## Ag$_2$ZnGeTe$_4$ (P3m1)
HSE06+D3 results
mass density: 6.93 g/cm^3
energy relative to competing phases: 132 meV per atom

## Th$_4$C$_3$As (R$\bar{3}$m)
DFT-PBEsol results
mass density: 10.52 g/cm^3
energy relative to competing phases: 18 meV per atom
D(E$_F$): 0.37 per eV per atom

## LaAlN$_2$ (Pbca), no spin
DFT-r2SCAN results
mass density: 5.66 g/cm^3
cohesive energy per atom: 5.70 eV per atom

## Y$_3$O (R$\bar{3}$c)
DFT-r2SCAN results
mass density: 5.04 g/cm^3
energy relative to competing phases: 99 meV per atom
cohesive energy per atom: 5.31 eV per atom
D(E$_F$): 0.81 per eV per atom

## Na$_2$MnTiS$_4$ (P2/m)
DFT-r2SCAN results
mass density: 3.06 g/cm^3
energy relative to competing phases: 8 meV per atom
cohesive energy per atom: 4.14 eV per atom
D(E$_F$): 0.17 per eV per atom

## Cu3Nb7O19 (C2)
r2SCAN+U results
mass density: 5.49 g/cm^3
energy relative to competing phases: 30 meV per atom

## Li$_3$Mn$_3$Sn$_2$ (Cmmm)
DFT-r2SCAN results
mass density: 5.14 g/cm^3
cohesive energy per atom: 2.83 eV per atom
D(E$_F$): 0.209 per eV per atom

## Cs3InBiAs (Ima2)
r2SCAN+rVV10 results
mass density: 5.01 g/cm^3
energy relative to competing phases: 35 meV per atom
cohesive energy per atom: 2.34 eV per atom